Ga2ScAlO6 (R3) / MACE-MPA-0 (machine-learned potential) / volume 10 Å^3/atom
SnPbTe2 (P4/mmm) / r²SCAN+rVV10 (remark: doubtful: the gap is so narrow that the bands may be crossed or inverted) / computed band-gap energy 0.1 eV
Ba2SnPbS4 (P2_1) / r²SCAN / density 5.009 g/cc / ⟨dNN⟩ 2.747 Å / lattice parameter a 6.192 Å / b lattice parameter 12.43 Å / c-axis lattice parameter 6.302 Å / β (conventional cell) 95.11 °
Ge2SeTe (Pmc2_1) / rev-vdW-DF2 / computed band-gap energy 0.4 eV